DFT results

With r2SCAN on r2SCAN+rVV10 geometries, we obtain for a C atom (bonded to H, O and C) of intact adsorbed MeCHO on dried amorphous SiO2 surface with strained, exposed Si and a free OH density of 1.4 nm⁻² (surface coverage 0.69 nm⁻²) (remark: one small patch, and a learned potential made the glass; the surface is metastable, as it has a lower form; at best metastable, as a reacted form is lower) a C Bader charge (ground state) of 0.87 e.
Calculations on a C atom (in C11H24HfN3, which has no bond to the surface; bonded to 3 H and N; 3.9 Å above the adsorbate-free surface's top heavy atom) of reacted HfCp(NMe2)3 (turned into C11H24HfN3 (with H from the slab, with no bond to the surface)) on Ru(0001), with a full layer of H in fcc hollows (coverage 0.99 per nm²) with r2SCAN on r2SCAN+rVV10 geometries (remark: other products may be lower; the hole is probably overscreened in this small cell; a charge-transfer final state, so the main line may lie higher) yield an atoms-in-molecules (AIM) charge on C with the core vacancy present and its charge counted of -0.76 e and an adsorbate Bader electron gain in the core-hole state (overstates charge transfer) of 0.46.